Pt<sub>2</sub>S<sub>3</sub>Se, Te incorporated on the S sublattice (Te<sub>S</sub>) (site 1 of 3) in a sheet, 16.7% Te doping; HSEsol (remark: doubtful); electron affinity: 4.05 eV
Bi3SbSe6 [P21/m], (010) surface, 6.1 Å film; HSE12s (remark: doubtful: the cells may differ in a second way, such as a distortion that only some of them made, so their differences needn't come from the stated change); electron affinity: 4.01 eV
IrPTe [P2<sub>1</sub>/c, #14], (001) facet, film 12.1 angstroms in thickness; optPBE-vdW; electron affinity: 4.80 eV
yttrium tungsten nitride YWN<sub>3</sub> [Ama2, #40], (010) facet, film 21.7 angstroms in thickness; optPBE-vdW; electron affinity: 3.56 eV
K2NaScF6, (100) film, about 12 Å thick; HISS; electron affinity: 1.20 eV
strontium lead telluride SrPb<sub>2</sub>Te<sub>3</sub> [P-3m1, #164], (11-20) facet, film 9.2 angstroms in thickness; sX-LDA; electron affinity: 3.28 eV
Hg<sub>5</sub>S<sub>3</sub>Se<sub>2</sub> [C2, #5], (100) facet, film 14.2 angstroms in thickness; GGA-PBEsol; electron affinity: 5.13 eV
magnesium zinc telluride Mg<sub>2</sub>ZnTe<sub>3</sub> [Cc, #9], (010) facet, film 6.7 angstroms in thickness; LDA; electron affinity: 3.79 eV
MgWO4 [C2/c], sheet, 1 layer; r2SCAN+D3(BJ); electron affinity: 4.23 eV
rhombohedral Ca1 Hg1 I2 (11-20) surface [R-3m], film thickness 11.0 Å; WC; electron affinity: 1.94 eV
Ba<sub>4</sub>P<sub>2</sub>O [Cmce, #64], (110) facet, film 6.5 angstroms in thickness; HISS+SOC; electron affinity: 1.44 eV
ScOI, Br incorporated on the I sublattice (Br<sub>I</sub>) (2-fold site) in a sheet, 25% Br doping; r2SCAN+SOC (remark: doubtful); electron affinity: 3.83 eV
barium titanium selenide Ba<sub>2</sub>TiSe<sub>4</sub> [I4/mmm, #139], (100) facet, film 9.8 angstroms in thickness; HSE; electron affinity: 3.74 eV
beta-YF3-type GdF<sub>3</sub>, (010) facet, film 7.0 angstroms in thickness; GGA-PBEsol; electron affinity: 4.40 eV
AlBNP [P3m1, #156], (11-20) facet, film 6.3 angstroms in thickness; TPSS; electron affinity: 3.30 eV
Rb<sub>2</sub>MoO<sub>2</sub>S<sub>2</sub> [C2/c, #15], (001) facet, film 4.2 angstroms in thickness; optB88-vdW; electron affinity: 2.95 eV